{"compound": "Sb2OS2", "space_group": "No. 12", "method": "r2SCAN+rVV10", "theoretical Eg (1L) [eV]": 2.24, "theoretical monolayer direct band gap [eV]": 2.24, "theoretical Eg (monolayer, with SOC) [eV]": 2.15}
{"compound": "Ca4Ta2O9", "space_group": "P21/c", "system": "La on Ca's site, site 4e at 0.29 0.5 0.77", "method": "r2SCAN with HSE06 band edges", "remark": "further charges may be stable", "number of unpaired electrons in the +1 charge state": 0.00, "number of unpaired electrons in the 0 charge state": 1}
{"compound": "Fe3AlSi2", "space_group": "P4/mmm", "system": "(100) surface, ending in 3 Fe over AlSi2 and, on the other side, ending in AlSi2 over 3 Fe", "method": "r²SCAN", "surface energy averaged over both terminations [J/m²]": 3.47, "average of the principal surface stresses (mean of both faces, tension positive) [N/m]": 2.4}
{"compound": "Li2MgBr4", "space_group": "Cmmm", "system": "Zn on Li's site", "method": "r2SCAN with HSE06 band edges", "PL FWHM (300 K, hole capture, initial charge 0) [eV]": 0.59}
{"compound": "AuCa2N", "space_group": "No. 63", "system": "(021) surface, CaAu termination above N", "method": "r²SCAN", "surface energy σ [J/m²]": 0.82}
{"compound": "W2Li2O7", "space_group": "No. 2", "system": "O interstitial", "method": "HSE06", "E(+2/+1) - E_VBM [eV]": 1.30, "E_CBM - E(+2/+1) [eV]": 3.81, "E(+1/0) - E_VBM [eV]": 1.70, "E_CBM - E(+1/0) [eV]": 3.41, "E(0/-2) - E_VBM [eV]": 3.15, "E_CBM - E(0/-2) [eV]": 1.96}
{"compound": "stannite InZn2CuSe4", "system": "Mg on the Cu site, Δμ at the growth limit of lowest defect ΔHf", "method": "r2SCAN with HSE06 band edges", "formation energy with the Fermi level at midgap [eV]": 0.10}
{"compound": "βII-FeLi2SiO4", "system": "(010) surface, 2 Li termination above 2 O", "method": "r2SCAN+U", "sphere-integrated magnetic moment of the topmost iron atoms [Bohr magnetons]": 3.30}
{"compound": "α-Si3N4", "space_group": "No. 159", "system": "(0001) surface, 3 N termination above Si3N, from the bulk band edges", "lab value": "Si3N4 (amorphous): electron affinity 2 eV", "method": "r²SCAN", "electron affinity (EA) [eV]": 1.54}
{"compound": "NdN", "space_group": "No. 225", "system": "(311) surface, a half-occupied layer of Nd termination above N", "method": "r²SCAN", "surface energy σ [J/m²]": 1.38}
{"compound": "SnMg6O8", "space_group": "No. 225", "system": "neutral Sn vacancy, Sn-rich regime", "method": "r²SCAN", "defect formation energy [eV]": 9.59}
{"compound": "Zn2SnGeAs4", "space_group": "I-4", "system": "neutral Ge vacancy, Ge-rich", "method": "r²SCAN", "remark": "ends as As on Ge's site beside a vacancy of As", "change in net magnetic moment [Bohr magnetons]": 0.0}
{"compound": "Ge", "system": "C migration by the interstitial mechanism, diamond-cubic, charge 0, unpaired electrons: 2", "method": "r²SCAN", "barrier to long-range migration in 3D [eV]": 0.54}
{"compound": "V2NbS6", "space_group": "No. 12", "method": "r2SCAN+rVV10", "minimum V–S interatomic distance [Å]": 2.30, "minimum Nb–S interatomic distance [Å]": 2.45}
{"compound": "AgBa2Si3", "space_group": "No. 70", "system": "Ba vacancy, on the 16g position, fractional coordinates 0.12, 0.12, 0.0", "method": "HSE06", "E(0/-1) - E_VBM [eV]": 0.00, "E_CBM - E(0/-1) [eV]": 0.17, "E(-1/-2) - E_VBM [eV]": 0.04, "E_CBM - E(-1/-2) [eV]": 0.13}
{"compound": "HgMgSe2", "space_group": "No. 115", "system": "La on the Hg site", "method": "DD-RSH-CAM", "E(+1/0) - E_VBM [eV]": 1.98, "E_CBM - E(+1/0) [eV]": 0.01}
{"compound": "β-Ga2O3", "system": "S–H complex (S_O–H_i)", "method": "r²SCAN", "remark": "S_O–H_i(+5) may not be converged; the host may rearrange around S_O–H_i(+5)", "E(+5/+3) - E_VBM [eV]": 0.00}
{"compound": "BiI3", "space_group": "No. 162", "method": "HSE06", "theoretical Eg (1L) [eV]": 3.27}
{"compound": "SnZnBaS4", "space_group": "No. 43", "system": "Al on the Zn site, 16b lattice site, (x, y, z) = (0.11, 0.12, 0.75), growth limit where this defect forms most easily", "method": "r2SCAN+rVV10 with HSE06 band edges", "remark": "further charges may be stable", "formation energy with the Fermi level at midgap [eV]": 0.19}
{"compound": "HfBiSbO6", "space_group": "No. 163", "system": "(10-10) surface, Sb (out of HfSb) termination above a half-occupied layer of O, a half-occupied layer of O, Hf (out of HfSb) and Bi2O4, from the bulk band edges", "method": "r²SCAN", "ionization potential (IP) [eV]": 5.87}
{"compound": "AgC3N2H6S", "space_group": "No. 2", "system": "electron self-trapping", "method": "r2SCAN+rVV10", "E_trap [eV]": 0.68, "trap level below the conduction band edge [eV]": 2.42, "strain energy of the distorted lattice [eV]": 1.74}
{"compound": "stibnite-type Bi2S3", "system": "vanadium on the Bi site, Wyckoff 4c, x = 0.01, y = 0.25, z = 0.17, in the chemical potential limit that most favors the defect", "method": "r2SCAN+rVV10 with HSE06 band edges", "formation energy with the Fermi level at midgap [eV]": 1.30}
{"compound": "β-Ni2P2O7", "system": "(010) surface, Ni termination above 2 O", "method": "r2SCAN+U", "theoretical band gap at the surface [eV]": 3.39}
{"compound": "BaVO6P", "space_group": "No. 14", "system": "(10-2) surface, O termination above O, from the bulk band edges", "method": "r²SCAN", "electron affinity (EA) [eV]": 4.41}